Simulation summary

According to r2SCAN+U, LiCuO2 [I41/amd] has an average linear thermal expansivity at room temperature from a full QHA calculation with r2SCAN+U of 17.6 10⁻⁶/K and a percentage of the positive CTE contribution offset by negative-Grüneisen modes at room temperature (r2SCAN+U) of 0.00 %.